According to r²SCAN, CCuTa<sub>4</sub> (space group Pm) has a density of 14.83 g/cm³, an energy above competing phases of 54 meV/atom, a cohesive energy of 7.52 eV/atom and a states at Fermi level of 0.59 per eV per atom.
According to r²SCAN+rVV10, NiS<sub>5</sub>TiY (space group C2/m) has a density of 4.03 g/cm³, an energy above competing phases of 77 meV/atom, a cohesive energy of 5.10 eV/atom and a states at Fermi level of 0.12 per eV per atom.
According to r²SCAN+rVV10, Mg3Te2S (space group P42/mmc) has a density of 2.75 g/cm³, an energy above competing phases of 185 meV/atom and a cohesive energy of 3.31 eV/atom.
According to r²SCAN+U, NiO<sub>4</sub>Rh<sub>2</sub> (space group Imma) has a density of 7.09 g/cm³ and an energy above competing phases of 48 meV/atom.
At the r²SCAN level, N<sub>5</sub>PrWZn<sub>3</sub> (space group P2<sub>1</sub>) shows a density of 7.28 g/cm³ and an energy above competing phases of 37 meV/atom.
According to r²SCAN+D4, AsBi<sub>3</sub>Te<sub>3</sub> (space group P2<sub>1</sub>/m) has a density of 7.86 g/cm³.
According to r²SCAN, C<sub>11</sub>Co<sub>2</sub>NiTi<sub>9</sub>V<sub>2</sub> (space group P4/mmm) has a density of 5.50 g/cm³, a cohesive energy of 6.73 eV/atom and a states at Fermi level of 0.307 per eV per atom.
At the r²SCAN+rVV10 level, IrO<sub>5</sub>P<sub>2</sub> (space group C2/m) shows a density of 5.28 g/cm³, an energy above competing phases of 157 meV/atom and a cohesive energy of 5.35 eV/atom.